NaSr2Ca2B3N6 (Fmmm) was studied in hybrid DFT (HSE06), where its theoretical E_g (direct) equals 3.991 eV and its reciprocal of the direction-averaged inverse hole effective mass equals 0.762 m0.
DyAgCu₄ (#216) ((111) plane strained biaxially by -1%) was studied in PET-OMat-S (machine-learned potential), where its strain energy E_s equals 1.375 meV/atom and its mean in-plane normal stress in the tension-positive convention equals -1.483 GPa.
AgSc₂AsSe₂ (#119) (using the AgIn₂AsSe₂ cell parameters) was studied in PET-OMat-S (machine-learned potential), where its bulk modulus equals 43 GPa.
Within MS-B86bl, SrCrF₆ (#225) is found to have an electronic density of states near the Fermi level (within about 0.2 eV) of 0.995 states/eV per atom, a spin polarization near the Fermi level of 100 % and a largest on-site spin moment of 1.989 μ_B.
Within hybrid DFT (HSE06), NiCo₂HfO₆ (#146) ((0001) plane strained biaxially by +0.8%) is found to have a theoretical VBM–CBM gap of 2.77 eV.
Within DFT (r2SCAN), BiAlBr₆ (#148) is found to have an electron band mass of 0.90 m0.
strontium peroxide (SrO₂) (#15) was studied in hybrid DFT (HSE06), where its theoretical E_g (direct) equals 5.407 eV.
Within PET-MAD-S 1.6 (machine-learned potential), Sr₂SH₂ (#164) ([1-100]–[0001] shear strain: +6.75%) is found to have a strain energy E_s of 10.93 meV/atom and a shearing stress of 2.477 GPa.
Sn₂Si₄GeC (#6) ([001]–[010] shear strain: +2.25%) was studied in PET-OMat-S (machine-learned potential), where its strain energy E_s equals 1.306 meV/atom and its shearing stress equals 0.903 GPa.
Within PET-OMat-S (machine-learned potential), Sr2Zn4Ga3Sn (P-4m2) (+2.4% biaxial strain in the (110) plane) is found to have a strain energy E_s of 6.586 meV/atom and a mean in-plane normal stress in the tension-positive convention of 1.955 GPa.
Within rev-vdW-DF2, Sc₂S₂Se (#166) is found to have a ΔH_f of -1.91 eV atom⁻¹.
Mg₆Pd₈SbAs (#10) ((001) plane strained biaxially by +0.5%) was studied in DFT (r2SCAN), where its unit cell dimension a equals 7.807 Å, its unit-cell parameter b equals 4.511 Å, its length of lattice vector c equals 7.769 Å, its density equals 7.703 g cm⁻³, its average distance from each atom to its closest neighbor equals 2.710 Å and its distance from arsenic to the closest atom in its first coordination shell equals 2.677 Å.